Simulation summary

At the MACE-MPA-0+D3(BJ) (machine-learned potential) level, In2TeO6 in Cmce, no. 64 shows a lowest optical phonon at the zone centre (negative if imaginary) of -120.4 cm⁻¹.
At the vdW-DF level, Sn2AuCo in P-3m1, no. 164 shows an elastic Debye temperature of 220.0 K.
At the PBEsol level, NiCo4Ir3 in P4mm, no. 99 (on the lattice of Ir3Co4Pt) shows a mean distance to the nearest neighbour of 2.553 Å and a mean distance from the Ni site to its 12 nearest neighbours of 2.632 Å.
According to PBEsol, Hg4SeSTe2 in I-4, no. 82 has a volume of 30.7 Å³/atom.
According to DSH, PN9 in R-3, no. 148 has a computed smallest direct gap of 6.370 eV.
According to LDA, InV3 in P6_3/mmc, no. 194 has a lowest optical phonon at the zone centre (negative if imaginary) of -109.4 cm⁻¹.
According to PBEsol, GaMnVC in P6_3mc, no. 186 has a lattice constant a of 2.895 Å, a lattice constant c of 12.36 Å, a density of 6.946 g/cm³ and a mean distance to the nearest neighbour of 2.119 Å.
According to SevenNet-l3i5 (machine-learned potential), KIn3P2Te2 in P-4m2 (remark: doubtful: the cell is unstable against strain in DFT) has a shear modulus (Hill average) of 7.36 GPa, a Young's modulus (Hill average) of 20.46 GPa, an elastic constant C11 of 57.53 GPa, an elastic constant C12 of 13.24 GPa, an elastic constant C13 of 20.74 GPa and an elastic constant C33 of 54.05 GPa.
At the r2SCAN+D3(BJ) level, TaSe2 in R-3m, no. 166 (on the lattice of TaS2) shows an elastic constant C33 of 147.7 GPa, an elastic constant C44 of 31.24 GPa and a Poisson's ratio (Hill average) of 0.272.
At the SevenNet-l3i5 (machine-learned potential) level, AuIrBa2 in R3m, no. 160 (remark: without LO-TO splitting) shows a top optical phonon of 155 cm-1.
At the PBEsol level, InZn7N2 in P4/mmm, no. 123 (on the lattice of Mn7InN2) shows a computed band gap of 0.00 eV.
At the HSE06 level, Na2ThSb2 in P-3m1 (+1.5% shear strain between [1-100] and [11-20]) (remark: doubtful) shows a mean electron mass of 0.55 m_e.